Calculations on Ta$_{2}$ReB$_{6}$ in P$\bar{6}$m2, hexagonal with PBE yield a total magnetic moment per atom of 0.00 μ_B/atom.
With r2SCAN, we obtain for Tc3O8 in Cmmm (remark: the magnetic order is undecided) a total magnetic moment per atom of 0.15 μ_B/atom.
Calculations on CaBe2As2 in P-3m1 with r2SCAN+rVV10 yield a total magnetic moment per atom of 0.00 μ_B/atom.
With r2SCAN, we obtain for NaMgSb in P4/nmm, tetragonal a total magnetic moment per atom of 0.00 μ_B/atom.
Calculations on PSF3 in Pnma with r2SCAN+D4 yield a total magnetic moment per atom of 0.00 μ_B/atom.
Calculations on NiSn in P6$_{3}$/mmc, hexagonal with r2SCAN yield a total magnetic moment per atom of 0.00 μ_B/atom.
Calculations on CaThN2 in I41/amd with HSE06+D3 yield a total magnetic moment per atom of 0.00 μ_B/atom.
With r2SCAN, we obtain for Mg2NiZn in C2/m a total magnetic moment per atom of 0.00 μ_B/atom.